DFT results

ZrNbMn in Imma / DFT (PBEsol) / net spin moment 0.05 Bohr magnetons per atom